First-principles data

compound; system; method; remark; result
O-precovered Ru(0001) (0.25 ML, hcp sites, 2×2); O atom (bonded to C, and to Ru of the surface) of intact adsorbed HCOOH, adsorbate coverage of 0.99 per nm²; PBEsol ΔSCF on r2SCAN+rVV10 geometries; -; core-level O 1s binding energy (from the Fermi level, calibrated to one measured line) 532.23 eV
diffusion of the Si self-interstitial along the coincidence interface of Si-terminated CoSi2(111) with N-terminated WC-type TaN(0001); commensurate 7:12 interface supercell, rotated 10.9°, TaN strained -2.2%/-2.2%; RPBE; "the same calculation in r2SCAN missed its lab check; an idealized interface; a path might leave an antisite behind; a lower structure may exist; the clean interface may be only metastable"; "migration barrier (along [-101]) 2.28 eV; migration barrier (along [1-21]) 2.28 eV"
a-SiO₂ slab with 4.1 surface OH per nm²; "reaction [C6H4N3]* + MoO2Cl2 → Cl* + [C6H4N3]MoO2Cl at a full inhibitor layer of benzotriazole (bound by benzotriazole + OH* → C6H4N3* + H2O; 2.1 per nm²), less one molecule per cell,, in-plane cell area 1.45 nm²"; optB88-vdW//r2SCAN+rVV10; "not checked against measurements; one patch of a glass that a learned potential made; the reference layer relaxed to a lower form; the slab has a lower form"; reaction energy (from the separated reactants to the adsorbed products) -0.32 eV
tetragonal P42/nmc Hf₀.₅Zr₀.₅O₂ with Be substituting 6.25% of the cation sites and charge-compensating vacancies on 3.12% of the O sites; σ = 0, single SQS configuration, Hf₁₅Zr₁₅Be₂O₆₂; r2SCAN meta-GGA; "the same calculation in r2SCAN+rVV10 missed its lab check; the tetragonal cell has distorted in this method"; energy relative to the polar Pca21 phase -13.7 meV per formula unit